DFT results

At the PET-OMat-S (machine-learned potential) level, Nb substituting for Zr in Mg2ZrRh4Ge in P4/mmm (1 in 4) shows a ΔE_sub of 1.31 eV.

According to DD-r2SCANH+SOC, Lu3ScC3 in Cc has a theoretical energy gap of 1.10 eV.

At the r²SCAN level, Pt2CuIn in P4/mmm shows a mean atomic volume of 15.5 Å³/atom.

At the HSE level, substitutional In on the Zn site (In(Zn)) in Ba4Mg3Zn in P4/mmm (1 out of 4) (remark: doubtful) shows a ΔE_sub of -0.70 eV.

At the DFT-LDA level, substitutional Ga on the Zn site (Ga(Zn)) (next to 3 S and 1 Te) in Cd2Zn2S3Te in Pm (1 out of 8) shows a theoretical HOMO-LUMO energy gap ΔEHL of 0.000 eV.

According to r²SCAN, Cd4Zn6Se3STe6 in Cm has an avg. distance from S to its 4 NNs of 2.526 Å and an avg. distance from Se to its 4 NNs of 2.605 Å.

According to AM05, Ba2PdPH in P2_1/m has a formation energy per atom of -0.88 eV per atom.

At the GGA-PBEsol level, the (11-20) surface plane of BaPdP in P6_3/mmc (10.4 Å thin film) (remark: doubtful) shows a DOS within ~0.2 eV of EF of 0.753 states/eV per atom.

According to PBEsol+DMFT, TiAgCuAl9 in P4mm has a largest long-lived d-shell local moment in the paramagnetic state of 0.140 Bohr magnetons and a maximum instantaneous local moment of a d shell of 1.675 Bohr magnetons.

According to GGA-PBEsol, the (110) surface plane of ScZrIrAg in F-43m (4.7 Å thin film) has a specific surface energy of 1.37 J/m².

At the r²SCAN level, the (11-20) surface plane of MgRh4Zn3 in R-3m (6.4 Å thin film) shows a specific surface energy of 1.84 J/m².

According to HSE, the (11-20) surface of BaIr in R-3m (6.5 Å film) (remark: doubtful: it includes the strain energy of another functional's geometry) has a specific surface energy of 0.67 J/m².